DFT results

Crystal  Symmetry  Case  Functional  E_form [eV]
InPt3La2Si4  P-4m2  neutral La vacancy, supercell size: 30 atoms, reference: pure elements  PET-OMAD-S (machine-learned potential)  4.22